Simulation summary

A P dopant on an O site (site 1 of 3) in Ba5Ta4O15 [No. 164] (1 of 15 replaced) was studied in LDA (remark: doubtful), where its cell spin magnetic moment equals 0.046 μB and its max. atomic spin moment ms equals 0.014 μB.
A Bi dopant on a Te site in Cu3NiTe4 [No. 215] (1 of 16 replaced) was studied in LDA, where its N(E) within ~0.4 eV of EF equals 0.725 states/eV per atom.
Within LDA, As substituting for Te in Ga2S2Te [I41md] (1 in 6) is found to have a cell spin magnetic moment of 1 μB and a max. atomic spin moment ms of 0.829 μB.
A Sn dopant on a Fe site in Fe2Al3Si [No. 227] (1 of 8 replaced) was studied in HSE06, where its substitution energy equals 2.66 eV.
Within HSE06, Sr2CuAgZn [No. 8] is found to have a K0 of 29 GPa.
Within PBEsol, the (11-20) surface of Ti2SnN [R3m] (7.7 Å film) is found to have a surface energy γ of 1.74 J m-2.
A neutral N-site vacancy (site 1 of 5) in Hf2Nb4CN5 [No. 156] (48-atom simulation cell, with respect to the elemental phases) was studied in r2SCAN, where its energy of formation equals 2.77 eV.
The (110) surface of Tl4ZrTe4 [C2/m] (8.1 Å film) was studied in HSE06, where its mean nearest-neighbour (NN) spacing equals 2.944 angstrom, its separation of the film's two opposite outermost atomic planes equals 6.998 angstrom and its minimum interatomic distance equals 2.747 angstrom.
A neutral Ag-site vacancy (site 1 of 2) in Ag3BiSe4 [No. 31] (32-atom simulation cell, with respect to the elemental phases) was studied in PBEsol (remark: doubtful: a reported test of magnetic order or of stability may not show what is said of it), where its energy of formation equals 0.58 eV.
Within OFR2, Mg2Ti3AlS8 [R-3m] is found to have a N(E) within ~0.4 eV of EF of 0.467 states/eV per atom, a spin polarization around the Fermi energy of 86.25 % and a max. atomic spin moment ms of 0.808 μB.
Within r2SCAN+rVV10, Ge substituting for Mn (next to 3 F and 3 S) in LiMn3S4F2 [P-3m1] (1 in 9) is found to have a N(E) within ~0.4 eV of EF of 0.225 states/eV per atom, a spin polarization around the Fermi energy of 97.29 %, a cell spin magnetic moment of 31 μB and a max. atomic spin moment ms of 4.175 μB.
a La2Mo2C3(010) slab [No. 12] (5.1 Å slab) was studied in r2SCAN, where its N(E) within ~0.2 eV of EF equals 0.582 states/eV per atom.